{"compound": "Bi3SbSe2Te4", "system": "2D form, both in-plane lattice constants changed by -0.75%", "method": "PBE0@PBE", "remark": "doubtful", "electron affinity [eV]": 4.1}